DFT results

ThCr2Si2-type Ir2YSi2, neutral vacancy on the Y sublattice, simulation box of 25 atoms
functional: r²SCAN+rVV10
near-Fermi-level density of states (DOS, window half-width ≈ 0.4 eV): 0.312 states/eV per atom

Ag3As (P63cm), neutral Ag vacancy (site 3 of 4), 24-atom cell, Ag-rich
functional: PBEsol
ΔEf: 0.18 eV